DFT results

ordered BaS0.5Te0.5 in P4/mmm | PBEsol+D3(BJ) | volume: 36.0 Å^3/atom